The band of the antisymmetric N-C stretch of CH3 bonded to N (mixed with the rock of CH3 bonded to N; 2 modes per cell) at the reacting site after the step Si-H* + Hf(NMe2)4 → Si-Hf(NMe2)3* + HNMe2 on 4H-SiC(0001), with one H on each top Si atom (1.0 nm² cell) was studied in r2SCAN+rVV10 (remark: not checked against measurements; the product may have lower forms), where its infrared intensity per cell for polarization perpendicular to the surface equals 0.0 km/mol.

the heterogeneous reaction MoF₅(gas) + 5 Al(CH₃)₃(gas) → Mo(solid) + 5 Al(CH₃)₂F(gas) + 5/2 C₂H₆(gas) was studied in RPBE//rev-vdW-DF2 (remark: this method missed its lab check, putting depositions too far uphill), where its E_elec(products) − E_elec(reactants) equals -7.60 eV, its ΔrG at 200 °C, pi = 1 bar for every gas equals -7.88 eV, its ΔrG at 300 °C, pi = 1 bar for every gas equals -7.98 eV and its ΔrG at 400 °C, pi = 1 bar for every gas equals -8.08 eV.

A C atom (in C2H5S; bonded to 2 H, C and S) of reacted EtSH (split into C2H5S (on Zr) and H (on O)) on clean monoclinic ZrO₂(001) slab (0.93 nm⁻² coverage) was studied in r2SCAN ΔSCF on r2SCAN+rVV10 geometries (remark: its lab check passed, but had no case like this; the surface is metastable, as it has a lower form; other products may be lower), where its BE(C 1s) relative to E_vac of the surface prior to adsorption (single-line experimental calibration) equals 290.30 eV.

CH3OH adsorbed on Ru(10-15) precovered with 1.8 (Cp) per nm² (1.69 nm² cell) was studied in RPBE//rev-vdW-DF2 (remark: the same calculation in rev-vdW-DF2 missed its lab check on clean surfaces; the clean surface's cell may differ in width), where its ΔΔE_ads vs. clean surface (positive = weaker binding) equals 0.26 eV.

Within r2SCAN on HSE06 geometries, Rh on Hf's site in HfZrO4 (Pc) (polar orthorhombic phase, Hf and Zr in alternate (001) planes, charge +1, spin 1, about C1 symmetry, nucleus: Zr with 7 O at 2.06 to 2.28 Å, 3.64 Å from the atom with the most spin) (remark: not checked against measurements; the sign means little, as η is near 1) is found to have a quadrupole interaction constant eQV_zz/h for zirconium-91 of 16.1 MHz.

An O atom (in C5O5W; bonded to C; O-C 1.14 Å) of reacted W(CO)6 (split into C5O5W (on Pd) and CO (on Pd)) on clean (111) surface of palladium (0.95 nm⁻² coverage) was studied in r2SCAN on r2SCAN+rVV10 geometries (remark: other products may be lower), where its Bader effective charge of oxygen in the ground state equals -1.09 e.

Within DD-PBE0 on HSE06 geometries, vanadium (V, which isn't a vacancy) on Ga's site in zinc-blende GaAs (F-43m) (charge -1, spin 3/2, about C3v symmetry, nucleus: Ga with 4 As at 2.44 to 2.47 Å, 3.98 Å from the atom with the most spin, mean of 6 alike) is found to have a net spin within the atom's Voronoi cell of 0.011 electrons.

Within RPBE on r2SCAN+rVV10 geometries, V adatom on freestanding 1H-MoS₂ (monolayer) with one Mo atom substituted by Re (remark: the same calculation in r2SCAN+rVV10 missed its lab check; a lower state that displaces an atom of the sheet isn't counted) is found to have an adsorption energy at the most stable site, relative to the isolated atom (positive = bound) of 3.08 eV and an energy at the most stable site relative to an adatom on the pristine sheet of -1.06 eV.